formula; symmetry; system; functional; remark; result
bare (110) surface of rutile TiO2; -; etch step SF6(g) → F (on 1 Ti) + SF5 (on 1 O) (SF6 breaking its S-F bond), 1.15 nm² cell; rev-vdW-DF2//r2SCAN+rVV10; "not checked against measurements; sensitive to the slab's thickness"; "adsorption energy before reaction (negative if bound) -0.31 eV; reaction energy ΔE_r from the isolated reactants to the product -1.39 eV"
β-Si3N4(0001) slab with 6.0 F atoms and 6.0 NH groups per nm²; -; one impact of a neutral 25 eV Ar atom, incident along the normal, on a line that passes 0.15 Å from H 0.7 Å above the top and 0.52 Å from N 0.2 Å below the top, slab at 0 K; r2SCAN+rVV10 on r2SCAN geometries; "not checked against measurements; the slab is thin for this impact; one trajectory, not a mean"; post-impact energy of the relaxed slab and all species leaving it, kinetic energy excluded, with respect to the original slab and the isolated projectile 2.09 eV
cubic Y2O3; Ia-3; nearest-neighbor Al_Y–Si_Y pair, charge +1, C1 symmetry, local vibrational mode: the 5th highest of 5, mostly of atoms other than the defect's Si and Al; r²SCAN; may lie within the host's longitudinal optical band; "mode kinetic energy fraction on O at 1.85 Å from the defect's Al 0.35; mode kinetic energy fraction on O at 1.84 Å from the defect's Al 0.33; mode kinetic energy fraction on O at 2.06 Å from the defect's Al 0.07; fraction of the mode's kinetic energy localized on the defect's Al atom 0.07; fraction of the mode's kinetic energy on an O atom 1.98 Å from the defect's Al (larger fraction of 2 such atoms) 0.03; fraction of the mode's kinetic energy on an O atom 1.98 Å from the defect's Al (smaller fraction of 2 such atoms) 0.02"
ordered Hf0.5Zr0.5O2; Cmmm; Pd_Zr defect; HSE06; -; "nearest-neighbour Pd–O distance, charge state 0 2.02 Å; off-centre displacement of the Pd atom at charge 0 0.00 Å; nearest-neighbour Pd–O distance, charge state -1 2.03 Å; off-centre displacement of the Pd atom at charge -1 0.00 Å; nearest-neighbour Pd–O distance, charge state -2 2.18 Å; off-centre displacement of the Pd atom at charge -2 0.00 Å"
one additional N atom incorporated in an amorphous Ru72B28 matrix; -; in one cell, at the highest saddle of the easiest endless path, with nearby atoms Ru 1.90, Ru 1.92, Ru 2.00, Ru 2.03, B 2.05 Å away, without zero-point energy; r²SCAN; "not checked against measurements; for H in metallic glasses such barriers are mostly above the measured ones; a learned potential made the glass"; activation energy Q_p for permeation from gaseous N2 on a per-atom basis 1.95 eV
surface reaction HCHO* → CH2* + O* over Rh(111) at a Me-amd coverage of 2.5 per nm²; -; 1.57 nm² cell, Me-amd: N,N'-dimethylacetamidinate; r2SCAN+rVV10//rev-vdW-DF2; "the same calculation in rev-vdW-DF2 missed its lab check on clean surfaces' barriers; any barrier to entering the layer is left out; the slab's lower magnetic state isn't used"; transition-state energy relative to the gas-phase reactant -0.28 eV
Co monomer on Ru(10-10); -; -; transition-state theory on RPBE with PBEsol's prefactor; "the same calculation in r2SCAN+rVV10 missed its lab check on barriers; the slab's magnetism may be an artefact"; "rate constant k_hop(25 °C) per path, second easiest direction 0.0053 s⁻¹; rate constant k_hop(100 °C) per path, second easiest direction 4.6 s⁻¹; rate constant k_hop(250 °C) per path, second easiest direction 10000 s⁻¹; rate constant k_hop(400 °C) per path, second easiest direction 760000 s⁻¹"
AlN; P63mc; substitutional P on the N site at a mixed-type threading dislocation with b = a + c, Burgers vector 1/3⟨11-23⟩, line along [0001], glide plane (1-100), lowest core structure found, one defect per 10.0 Å of line; HSE06 on r2SCAN geometries; not checked against measurements; "stable q (core site, E_F − E_V = E_g/2) 0.00 e; equilibrium charge state q in the bulk for E_F = E_VBM + E_g/2 0.00 e; charge transition level ε(+2/0) at the dislocation core, relative to the bulk VBM 2.55 eV; charge transition level ε(0/-1) at the dislocation core, relative to the bulk VBM 3.21 eV; charge transition level ε(-1/-2) at the dislocation core, relative to the bulk VBM 3.42 eV; charge transition level ε(+2/+1) in the bulk, relative to the VBM 0.08 eV"
Si; -; nearest-neighbor Ga_Si–Se_Si pair, net spin 0 μB at charge +1 and 1 μB at charge 0; HISS; such values missed their lab check; "emission bandwidth at 0 K for electron capture by a center of charge +1 0.06 eV; emission linewidth at 0 K for hole capture by the 0 charge state 0.08 eV"
monoclinic HfO2; P21/c; nearest-neighbor Ta_Hf–N_i pair, in its lowest form at each charge; r²SCAN; "the pair may not be bound; not checked against measurements"; "relaxation volume for q = +3, E_F at the VBM 0.7 Å³; relaxation volume in charge state +3 with the Fermi level at the conduction band minimum 3.3 Å³"
rutile GeO2; -; Co_Ge defect, charge -2, spin 3/2, about D2h symmetry, nucleus: O with 3 Ge at 1.87 to 1.90 Å, 4.46 Å from the atom with the most spin, mean of 8 alike; r2SCAN on HSE06 geometries; in a test radical the isotropic part was over 25% off the all-electron value; "isotropic part of the ¹⁷O hyperfine tensor -0.73 MHz; ¹⁷O anisotropic hfi parameter (A∥ − a)/2 -0.24 MHz"
Sr-doped polar orthorhombic Hf0.25Zr0.75O2 (Pca2₁) with Sr on 6.25% of cation sites and charge-compensating vacancies on 3.12% of O sites; -; stress-free, one quasi-random Zr23Hf7Sr2O62 cell, single domain, axis 1 the long one and 3 along the polarization as counted from fluorite; r2SCAN+rVV10; not checked against measurements; "elastic modulus C11 348 GPa; elastic modulus C22 339 GPa; elastic modulus C33 344 GPa; elastic modulus C23 112 GPa; elastic modulus C13 109 GPa; elastic modulus C12 135 GPa"
zinc-blende SiGe; F-43m; Se on Si's site, an ordered alloy, charge +1, spin 1/2, about Td symmetry, nucleus: Ge with 4 Si at 2.40 Å, 7.69 Å from the atom with the most spin, mean of 12 alike; HSE06; -; "net unpaired spin inside the atomic Voronoi polyhedron 0.003 electrons; p-orbital spin population in the atom's PAW sphere 0.001 electrons"
gas-phase ligand exchange between In(C2H5)2(CH3) and Zn(C2H5)2 to form In(C2H5)3 and Zn(C2H5)(CH3); -; -; CCSD(T)//ωB97X-D3(BJ); not checked against measurements; enthalpy change of the reaction at 298 K -3.7 kJ/mol
reaction Mo(PhEt)2* → Mo(cyclo[C(CHCH3)CHCHCHCHCH])(PhEt)* + H* on Mo(321) precovered with 5.4 CO per nm²; -; 1.67 nm² cell, PhEt: ethylbenzene; r2SCAN+rVV10//rev-vdW-DF2; "the same calculation in rev-vdW-DF2 missed its lab check on clean surfaces' barriers; the barrier may be too low, as DFT didn't follow the whole path"; "transition-state energy relative to the gas-phase reactant -3.74 eV; ΔE_a,app (covered − clean), with gas-phase reference states 2.21 eV"
non-crystalline GeSe2; -; reaction Ge-Se + HCl → Ge-Cl + H-Se of one molecule with one Ge-Se bond, at one 2.38 Å bond picked as typical, with the attacked Ge bonded to 4 Se, and the leaving Se to 2 Ge at an angle of 80° to the bond; rev-vdW-DF2 on r2SCAN+rVV10 geometries; "not checked against measurements; a learned potential made the glass"; ΔE(free molecule + empty glass → pre-reaction complex) -0.44 eV
amorphous Ga-Zn oxide (Ga:Zn = 2:1); -; "O atom (bonded to 1 Ga and 2 Zn; to 2 Ga and 2 Zn without the defect; 1.62 Å from the defect) at interstitial H (charge +1; as a hydroxyl; nearest metals Ga at 2.3 Å, Ga at 2.4 Å, Ga at 2.6 Å, Zn at 2.6 Å and Zn at 3.0 Å)"; LAK on r2SCAN geometries; "such values missed their lab check; a learned potential made the glass"; C_Q(¹⁷O) -3.55 MHz
cubic La2O3; -; Mg_La defect, on the 8a site with 6 O neighbours at a mean 2.45 Å; r2SCAN with HSE06 band edges; this method missed its lab check; "highest stable charge state 2 e; lowest thermodynamically stable charge state -1 e"
(110)-oriented SrTiO3/SrHfO3 perovskite superlattice; -; 3 and 1 cation planes in turn, stress-free, space group P21, pseudocubic axes a ≤ b; GGA-PBEsol; not checked against measurements; "lattice parameter a 3.913 Å; lattice parameter b 3.956 Å; c 3.968 Å; V/Z 61.42 Å³; ⟨B–X–B⟩ angle (B = octahedral cation, X = bridging anion) 166.3 degrees; largest deviation of α, β or γ from 90° 0.1 degrees"
dissociation of adsorbed SiH2I2 into adsorbed SiH2I and I on Co/Si-terminated CoSi(100) with 8.5 preadsorbed Cl atoms per nm²; -; 1.17 nm² cell; harmonic transition-state theory on RPBE//rev-vdW-DF2; "the surface itself rearranges; it may split as it lands; the saddle has no imaginary mode on a rigid slab; the layer rearranges into a higher form than its reference, and a lower one may exist; the barrier may be too low, as DFT didn't follow the whole path; the reactant is unbound in this method, so this means little"; "log10 k_fwd (s⁻¹) at 200 °C -29.7; log10 k_fwd (s⁻¹) at 300 °C -22.6; log10 k_fwd (s⁻¹) at 400 °C -17.6"
amorphous InGaZnO_x (In/Ga/Zn molar ratio 1/2/1); -; "O atom (bonded to 2 In and 1 Ga; 2.90 Å from the defect) at an O vacancy holding one H (charge +1; as H on metal; the missing O was bonded to 1 In and 2 Ga; nearest metals Ga at 1.6 Å, Ga at 2.8 Å, In at 2.8 Å, In at 2.9 Å and Zn at 3.2 Å)"; LAK on r2SCAN geometries; "such values missed their lab check; a learned potential made the glass"; C_Q(¹⁷O) 4.41 MHz
non-crystalline GeSe; -; reaction Ge-Se + H2 → Ge-H + H-Se of one molecule with one Ge-Se bond, at one 2.4 Å bond picked as typical, with the attacked Ge bonded to 2 Se and 2 Ge, and the leaving Se to 2 Ge at an angle of 96° to the bond; r2SCAN+rVV10; a learned potential made the glass; "zero-point energy correction to the pre-reaction complex energy (relative to the free gas and the empty glass) 0.08 eV; transition-state ΔZPE with respect to the free molecule and the bare glass 0.03 eV; ZPVE contribution to the reaction energy ΔE_r (w.r.t. the gas-phase reactant and guest-free glass) 0.10 eV"
inward migration of oxygen at the Co/Si-terminated (110) surface of CoSi2; -; the most weakly bound atom of an adsorbed layer of 4.9 O atoms/nm² (4 per cell), with the others left on the surface, from its most stable site on the surface to that up to 2.15 Å deep; RPBE on rescaled rev-vdW-DF2 geometries; not checked against measurements; overall energy barrier without zero-point correction 3.01 eV
amorphous gallium zinc oxide with an atomic Ga:Zn ratio of 1:5; -; "Ga atom (neighbours O at 1.78, 1.80 and 1.81 Å; nearest metal Zn at 2.87 Å; 1.88 Å from the defect) at an O vacancy (charge +2; the missing O was bonded to 2 Ga and 1 Zn; nearest metals Ga at 1.9 Å, Zn at 2.2 Å, Zn at 3.3 Å, Zn at 3.5 Å and Zn at 3.5 Å)"; r²SCAN; "not checked against measurements; a learned potential made the glass; includes a lasting rearrangement of the glass; without the cell's charged background, about 0.2 eV higher per unit of positive charge; with the core hole its sign may differ"; "Ga 1s XPS binding energy shift (initial-state approximation) referenced to the mean of all Ga sites in the defect-free film 0.85 eV; defect-induced initial-state shift in the Ga 1s binding energy of the same atom 1.08 eV"
clean AlN(10-10); -; neutral Y atom on Al's site, 1.23 nm² cell; RPBE//r2SCAN+rVV10; "r2SCAN+rVV10 missed its lab check; includes a rearrangement of the surface"; ΔE_seg(L6→L3), negative for favourable segregation -0.49 eV
amorphous In-Ga-Zn oxide (In:Ga:Zn = 2:1:3); -; "O atom (bonded to 1 In and 2 Zn; to 2 In and 2 Zn without the defect; 2.50 Å from the defect) at an O vacancy (charge +2; the missing O was bonded to 1 Ga and 3 Zn; nearest metals Zn at 2.3 Å, Zn at 2.4 Å, Zn at 2.6 Å, Ga at 3.0 Å and Zn at 3.4 Å)"; HSE06 on r2SCAN geometries; "such values missed their lab check; a learned potential made the glass"; C_Q(¹⁷O) 5.57 MHz
dissociation of adsorbed CH3CH2I into adsorbed C2H5 and I on Ir(111) at an EtCp precoverage of 1.9 nm⁻²; -; 1.61 nm² cell; r2SCAN+rVV10//rev-vdW-DF2; not checked against measurements; reaction energy E_rxn, non-interacting separate adsorbates -1.45 eV
Nb; Im-3m; vacancy-assisted Na migration, on Nb's site, paired with a vacancy of Nb; r²SCAN; -; "Bader charge of Na in the lowest-energy configuration 0.70 e; Na magnetic moment in the lowest-energy configuration 0 μB; ΔV_rel (ground state) -3.1 Å³; minimum Na-Nb distance in the ground state 2.91 Å"
Cu (fcc) sigma-7 (321)[-111] symmetric tilt grain boundary with Si solute; -; substituting for Cu 0.7 Å from the boundary plane, one solute atom per 0.96 nm²; r²SCAN; this method missed its lab check; impurity segregation energy with respect to the substitutional position in bulk Cu (negative = attractive) -0.25 eV
Ti(cyclo[CCHCHCHCH])(CH3)2Cp adsorbed on Si/Ti-terminated C54-TiSi2(131) (axes a < b < c); -; -; optB88-vdW//rev-vdW-DF2; "the same calculation in rev-vdW-DF2 missed its lab check; an adsorbate's ring lies on the surface, and has nearly left its metal"; E_form (ref. Ti(s), CH4(g), H2(g)) 9.54 eV
amorphous In-Zn oxide (In:Zn = 1:3); -; "Zn atom (bonded to 4 O and 1 H; to 4 O without the defect; 1.71 Å from the defect) at an O vacancy with one H 2.1 Å away (charge -1; as H on metal; the missing O was bonded to 2 In and 2 Zn; the metals nearest to the vacant site are Zn at 1.7 Å, In at 2.0 Å, Zn at 2.3 Å, In at 2.6 Å and Zn at 2.6 Å)"; r²SCAN; "such values missed their lab check; a learned potential made the glass; it may ionize in a larger cell; metals trap two of the electrons, and in HSE06 such forms are almost never as stable as charge +1"; "C_Q(⁶⁷Zn) 25.6 MHz; EFG asymmetry parameter η 0.32"
HfSiO4; I41/amd; Ag_Hf defect; HSE06; -; "zero-phonon line for hole capture in charge state -3 3.91 eV; Franck–Condon shift for hole capture at charge -3 0.94 eV; mean phonon energy ħω for hole capture at q = -3 82 meV; lower-bound Huang-Rhys factor for capture of a hole by the defect with charge -3 11.4; crossing-point barrier for nonradiative multiphonon hole capture by the center in charge state -3 2.36 eV; peak photon energy emitted if hole capture by the -3 charge state is radiative 2.97 eV"